Calculations on Li/Sc co-substituted wurtzite ZnO with cation-site fractions of 8.33% Li and 8.33% Sc (fully relaxed, one Zn$_{40}$Li$_4$Sc$_4$O$_{48}$ SQS, uniform switching through the layered hexagonal (P6_3/mmc) structure) with r2SCAN+rVV10 (remark: not checked against measurements) yield an energy barrier for polarization reversal of 48.3 meV per formula unit, an energy of the switched state referenced to the as-built state, dopants staying on the same sites of -1.7 meV per formula unit and a P$_s$ along c (ΔP/2) of 76.9 μC/cm2.

With r2SCAN+rVV10, we obtain for the etch step CH3Cl(g) → CH3 (on 1 As) + Cl (on 1 In) (CH3Cl breaking its C-Cl bond) on bare In$_{0.5}$Ga$_{0.5}$As(110) slab (1.46 nm² slab model) (remark: its k-points omit Γ, so the gap may be too wide; the alloy is an ordered stand-in) a pre-reaction highest occupied energy level of the slab with respect to vacuum of -5.39 eV and an energy of the lowest unoccupied state of the initial slab, referenced to vacuum of -3.75 eV.

With ωB97M-V//r2SCAN+rVV10, we obtain for the reaction O-SbCl2* + H2O + H2O → O-SbCl(OH)* + HCl + H2O (co-reactant's ligand exchange; following O-H* + SbCl3 → O-SbCl2* + HCl; the grafted Sb is bonded to one O of the surface) on α-cristobalite SiO$_2$(101) with 4.9 Q3 silanols (single Si-OH) per nm² (lateral cell area of 1.63 nm²) (remark: r2SCAN+rVV10 missed its lab check on barriers; the saddle may be that of another motion) an activation energy with respect to the adsorbed reactant of 0.73 eV, a ΔE$_{TS}$ with reactants at infinite separation as reference of -0.43 eV, a reverse barrier height with respect to an intermediate of 0.45 eV and an energetic span δE, max(E$_j$ − E$_i$) with state j after state i, desorption included of 1.70 eV.

Calculations on an N atom (in NH; bonded to H, and to O of the surface; donating an H bond to O) of reacted atomic N (turned into NH (with H from the slab, on O)) on hydroxylated α-Al2O3(0001), with 15.3 bridging OH per nm² (coverage 0.73 per nm²) with PBEsol ΔSCF on r2SCAN+rVV10 geometries (remark: not checked against measurements; other products may be lower; less sure, as electrons probably drifted into a level that the hole pulls down; about the mean of a spin-split line) yield a N 1s binding energy shift relative to N bonded to 3 H in gas-phase NH$_3$ of -1.98 eV.

Calculations on the band of the symmetric C-H stretch of CH2 bonded to C and Ir (mixed with the antisymmetric C-H stretch of CH3 bonded to C; one mode per cell) at the reacting site before the step ZnEt* → Zn* + Et* (earlier: ZnEt2 dissociates at its bond to Et) on uncovered (111) face of iridium (A$_{cell}$ = 1.0 nm²) with rev-vdW-DF2 yield an average length of the stretching bonds of 1.103 angstrom.

Calculations on one H sitting in an O vacancy of amorphous In-La oxide having In:La = 5:1 (mean across sites) with HISS (remark: a learned potential made the glass; not checked against measurements; leaves out levels buried in the valence band, so may be too shallow; some of its traps are shallow in r2SCAN, and may ionise in a larger cell) yield an occupied KS defect level relative to the CBM, charge state -1 of -1.37 eV.

Calculations on the reaction Ru(tmm)(CO)3* → Ru(CO)3* + tmm* on Ru(10-15) precovered with 8.9 NH per nm² (1.69 nm² cell, tmm: trimethylenemethane) with r2SCAN+rVV10//rev-vdW-DF2 (remark: the same calculation in rev-vdW-DF2 missed its lab check on clean surfaces' barriers; no saddle, as the path falls straight to the products; the top lies below the separated reactants or products) yield an E$_a$ along the proposed path (from the adsorbed reactant) of -0.08 eV and an apparent barrier along the proposed path, referenced to the gas-phase reactant of -2.39 eV.

Calculations on In randomly substituted for Ru in cubic intermetallic RuAl in Pm$\bar{3}$m, cubic (defect-to-lattice-site ratio 2.8:100, corresponding to 6% of the ruthenium positions) with DFT-PBEsol yield a density of 7.96 g cm⁻³ and a relative volume difference from the pristine crystal with the same number of sites (uncertain by 0.5 percentage points or more) of 1.9 %.

With DFT-r2SCAN, we obtain for substitutional La_Si in an a-HfO$_2$/a-SiO$_2$ stack between TiN(001) electrodes with an O excess of 1.7 nm⁻² (3.5 Å from the electrode's outer plane at interface 2 (with the amorphous SiO2), in the amorphous SiO2, at a site bonded to 4 O, 8.6×10¹³ per cm²) (remark: one site in one model; the defect moves or rebonds away from this site; includes another atom's leaving its site; only its sign was checked against measurements) a Δφ$_{bn}$ (positive if EWF rises) of 0.68 eV.

With binary-encounter-Bethe (BEB) theory on Hartree-Fock orbitals with an ωB97M-V threshold, we obtain for gaseous AsMe2(NEt2) (name: (diethylamino)dimethylarsine) (remark: not checked against measurements) a Maxwell-averaged electron ionisation rate coefficient ⟨σv⟩ at T$_e$ = 2 eV of 8.4e-16 m³/s, a Maxwell-averaged electron ionisation rate coefficient ⟨σv⟩ at T$_e$ = 3 eV of 5.5e-15 m³/s, a Maxwell-averaged electron ionisation rate coefficient ⟨σv⟩ at T$_e$ = 5 eV of 3.2e-14 m³/s and a Maxwell-averaged electron ionisation rate coefficient ⟨σv⟩ at T$_e$ = 10 eV of 1.6e-13 m³/s.

Calculations on the homogeneous gas-phase protolytic reaction between SnCl$_4$ and H$_2$O$_2$ producing Sn(OOH)Cl$_3$ and HCl with transition-state theory with Eckart tunneling on ωB97M-V//ωB97X-D3(BJ) (remark: this method missed its lab check on rates) yield a high-pressure-limit log₁₀(reaction efficiency per collision) at 100 °C of -13.6, a high-pressure-limit log₁₀(reaction efficiency per collision) at 200 °C of -11.6, a high-pressure-limit log₁₀(reaction efficiency per collision) at 300 °C of -10.3 and a high-pressure-limit log₁₀(reaction efficiency per collision) at 400 °C of -9.4.

Calculations on the reaction 1/2 Br2(g) → Br(surface) on initially bare Pd(111), after adsorbing 1.3 Br per nm² (0.79 nm² cell) with rev-vdW-DF2//r2SCAN+rVV10 (remark: r2SCAN+rVV10 missed its lab check; its electronic state is in doubt; r2SCAN+rVV10's magnetism here may be an artefact) yield a coverage-averaged reaction energy, 0 → this coverage of -1.88 eV.

Calculations on Y at the Hf position next to Nb at the Hf position in monoclinic HfO$_2$ (charge 0, atom: Y with 7 O at 2.15 to 2.33 Å, part of the defect) with PBEsol ΔSCF on r2SCAN geometries (remark: such values missed their lab check, which had only other elements) yield an Y 3d BE shift referenced to the yttrium-on-hafnium defect with charge -1 of 0.32 eV.

With PBEsol on HSE06 geometries, we obtain for Re at the Si position in 4H-SiC in P6$_3$mc, hexagonal (4H polytype, charge 0, spin 1/2, on the hexagonal site of Si, about Cs symmetry, nucleus: Si with 4 C at 1.88 to 1.90 Å, 3.1 Å from the atom with the most spin, mean of 2 alike) (remark: a mean over unlike nuclei or directions; the isotropic part lacks core polarization) a Fermi-contact hyperfine coupling a for silicon-29 of -45.9 MHz and a b(²⁹Si) (A∥ = a + 2b) of -3.89 MHz.

With G0W0@ωB97X-D3(BJ)//ωB97X-D3(BJ), we obtain for gaseous MnCp(NH2) (name: amido(cyclopentadienyl)manganese) (remark: not checked against measurements) an E$_B$ of occupied level 19 (numbered from the HOMO, degenerate levels grouped) of 17.5 eV, an E$_B$ of occupied level 20 (numbered from the HOMO, degenerate levels grouped) of 18.0 eV, an E$_B$ of occupied level 21 (numbered from the HOMO, degenerate levels grouped) of 22.4 eV, an E$_B$ of occupied level 22 (numbered from the HOMO, degenerate levels grouped) of 24.9 eV and an E$_B$ of occupied level 23 (numbered from the HOMO, degenerate levels grouped) of 26.9 eV.

With HSE06-D3(BJ)//r2SCAN+rVV10, we obtain for the ligand transfer F* + SiCl3(CH3) → Cl* + SiFCl2(CH3), which hands Cl to a top Li atom (originally bonded to 5 F) on LiF (100) surface (A = 1.18 nm² per surface cell) (remark: r2SCAN+rVV10 missed its lab check on barriers; a lower path may exist; the product has a lower form) a highest overall barrier between any state and a later state, with the desorption step counted of 1.99 eV.

With HSE06 on r2SCAN geometries, we obtain for an O atom (bonded to 1 In and 3 Zn; 2.95 Å from the defect) at an O vacancy holding two H (charge +2; as one H on metal and a hydroxyl; the missing O was bonded to 2 In, 1 Ga and 1 Zn; nearest metals In at 2.2 Å, Zn at 2.2 Å, In at 2.3 Å, Ga at 2.3 Å and In at 3.4 Å) in a-InGaZnO (In:Ga:Zn = 5:1:3) (remark: such values missed their lab check; a learned potential made the glass) an electric quadrupole coupling constant C_Q of the O-17 nucleus of 1.54 MHz.

Calculations on CH$_3$CH$_2$O adsorbed on C$_6$H$_6$-precovered Mo(110) with 1.7 C$_6$H$_6$ per nm² (lateral cell area: 1.75 nm²) with optB88-vdW//rev-vdW-DF2 (remark: the same calculation in rev-vdW-DF2 missed its lab check on clean surfaces; the clean surface's cell may differ in width) yield an E$_{ads}$ − E$_{ads}$(clean surface), positive if weaker of 0.11 eV.

Calculations on thermal ALD of CoSi2 on Si-terminated CoSi2(111) from CoCp(CO)2, then SiH3CH3 (doses: 10 Pa for 2 s then 100 Pa for 10 s, with 5 s purges) with a mean-field microkinetic model on r2SCAN+rVV10//rev-vdW-DF2 (worse than guessing on published processes) (remark: this model missed its lab check; growth from the precursor alone may be false; the model has no sink for the precursor's carbon, so any that stays limits growth; no growth of CoSi2; that may be false, as this functional puts deposition too far uphill) yield a net growth per cycle (GPC) of Co at 100 °C of 0.00 atoms/nm² and a net growth per cycle (GPC) of Si at 100 °C of 0.00 atoms/nm².

With DD-PBE0 + transition-state theory with r2SCAN prefactors, we obtain for one H sitting in an O vacancy of amorphous In-Sn oxide having In:Sn = 1:1 (mean across sites) (remark: a learned potential made the glass; not checked against measurements) a log10 of the hop rate (s⁻¹) for the lowest-barrier jump of metal-bound H to form a hydroxyl, charge state +1, 100 °C of 2.7, a log10 of the hop rate (s⁻¹) for the lowest-barrier jump of metal-bound H to form a hydroxyl, charge state +1, 250 °C of 5.7 and a log10 of the hop rate (s⁻¹) for the lowest-barrier jump of metal-bound H to form a hydroxyl, charge state +1, 400 °C of 7.4.

With DFT-r2SCAN, we obtain for a freestanding 2.08 nm thick membrane with (0001) surface orientation, made of trigonal intermetallic Pt$_2$Al$_3$ in P$\bar{3}$m1, trigonal (20 atomic layers thick, Al surface and Pt subsurface layers on each side, 0.97 Å apart before relaxation) (remark: not checked against measurements) an E − E$_{bulk}$ per atom at 0 K of 0.155 eV/atom and a (E − E$_{bulk}$)/A at 0 K (A the nominal surface area) of 1.62 J/m^2.

Calculations on an O atom (bonded to 3 Ga; 2.87 Å from the defect) at an O vacancy holding two H (charge 0; as two H on metals; the missing O was bonded to 2 Ga and 1 Zn; nearest metals Ga at 2.0 Å, Zn at 2.0 Å, Ga at 2.3 Å, Ga at 3.2 Å and Ga at 3.2 Å) in amorphous Ga-Zn mixed oxide with a molar Ga-to-Zn ratio of 2:1 with DFT-r2SCAN (remark: not checked against measurements; a learned potential made the glass; with the core hole its sign may differ) yield an O 1s binding energy shift without final-state effects, relative to the O average in the defect-free film of 0.90 eV and an initial-state chemical shift of the O 1s XPS binding energy from the same atom's defect-free value of 0.48 eV.

With r2SCAN-D4//rev-vdW-DF2, we obtain for the sublimation Cu2(C6H6F9O3P)4(O2CCF3)2(s) → Cu2(C6H6F9O3P)4(O2CCF3)2(g) (C6H6F9O3P has SMILES FC(F)(F)COP(OCC(F)(F)F)OCC(F)(F)F) (molecular crystal, space group P21/c, 2 formula units per primitive cell, an ordered model of a disordered crystal) (remark: the same calculation in rev-vdW-DF2 missed its lab check on differences between like compounds) a static energy of sublimation ΔE$_{sub}$, phonons and molecular vibrations excluded of 220.0 kJ mol⁻¹, a ΔH$_{subl}$ at T = 298 K of 214.2 kJ mol⁻¹ and a van der Waals (D4) contribution to the static-lattice sublimation energy of 131.5 kJ mol⁻¹.

Calculations on a Cl atom (in Cl5Si2; bonded to Si; accepting an H bond from O) of the adsorbed product of the step O-H* + Si2Cl6 → O-Si(SiCl3)Cl2* + HCl (SiCl3 = trichlorosilyl) on (010)-oriented β-Ga$_2$O$_3$ with a hydroxylated surface (terminal OH: 5.8 × 10¹⁴ cm⁻², bridging OH: 5.8 × 10¹⁴ cm⁻²) (θ = 0.73 nm⁻²) with r2SCAN on r2SCAN+rVV10 geometries (remark: the product may have lower forms) yield a ground-state Bader charge of Cl of -0.74 e, a Bader charge of Cl with the core hole (hole charge included) of -0.01 e and a change in adsorbate Bader electron population from the ground state to the core-hole state (overestimates electron transfer) of 0.15.